With hybrid DFT (HSE06), we obtain for the (11-20) face of wurtzite ZnS (3.8 Å film) a computed smallest direct gap of 4.319 eV. Measurements on bulk ZnS (2H, P63mc) find a band gap of 3.91 eV (2 K, gap at Gamma).
With DFT-PBEsol, we obtain for O incorporated on the N sublattice in a sheet of TiNI (1 in 8) a lattice constant a of 3.514 Å, a lattice constant b of 3.947 Å, a height between the outermost atoms of 5.687 Å, a mean distance from the doped site to its 4 nearest neighbours of 2.057 Å and a change in area per atom of 0.911 %.
With DFT (LDA), we obtain for zircon-type HfSiO$_{4}$ a computed band gap of 5.32 eV. When HfSiO4 (amorphous) is measured, the band gap is 6.0 eV.
With PBE0@PBE, we obtain for the (110) face of InAl$_{2}$N$_{3}$ [Cmc2$_{1}$] (14.7 Å film) an electron affinity of 3.07 eV.
Calculations on Hf4Ni7Ge6 [Im-3m] with MS2 yield a density of states within about 0.4 eV of the Fermi level of 0.750 states/eV per atom.
With DFT (r2SCAN), we obtain for O incorporated on the C sublattice in Si$_{3}$C [P-4m2] (1 in 8) a density of states within about 0.4 eV of the Fermi level of 0.057 states/eV per atom.
With DFT-PBEsol, we obtain for the (11-20) face of ordered Ta$_{0.5}$Nb$_{0.5}$C [P-6m2] (9.1 Å film) a mean distance to the nearest neighbour of 2.151 Å, a distance between the film's outermost nuclei of 7.460 Å and a shortest distance between two atoms of 2.023 Å.
With PBEsol+D3(BJ), we obtain for a neutral B antisite on the Ga site (site 2 of 5) in Ga$_{5}$BP$_{6}$ [P3m1] (36-atom cell, from the pure elements) a formation energy of 0.50 eV.
Calculations on NaLiH4N2 [Fdd2] with DFT-PBEsol yield a mean electronic relative permittivity of 2.803 and a long-wavelength refractive index (mean over directions) of 1.674.
Calculations on In2AlP2As [P-3m1] with DFT (LDA) yield a density of states within about 0.4 eV of the Fermi level of 0.402 states/eV per atom.
Calculations on LaYO$_{3}$ [P3m1] (under +2% of biaxial strain in the (0001) plane) with HSE06@PBE yield a computed widest gap near the Fermi level of 5.681 eV and a computed gap between filled and empty levels of 5.681 eV.
Calculations on a 2D sheet of Bi$_{2}$Sb$_{2}$Se$_{3}$Te$_{3}$ [Pm] (1 layer) with PBE+D4 yield a computed band gap of 0.39 eV.
Calculations on a neutral Ti vacancy defect in Ta$_{3}$TiC$_{4}$ [Pm-3m] (32-atom cell) with DFT-PBE yield a density of states within about 0.4 eV of the Fermi level of 0.272 states/eV per atom.
With revPBE, we obtain for a sheet of Hf2TiS6 an electron affinity of 5.33 eV.
Calculations on the (0001) face of Te-I (6.0 Å film) with DFT-PBE yield a surface energy of 0.19 J/m².
With DFT (r2SCAN), we obtain for a neutral Si interstitial in CoNiSi$_{4}$ [P-1] (36-atom cell) a density of states within about 0.4 eV of the Fermi level of 0.171 states/eV per atom.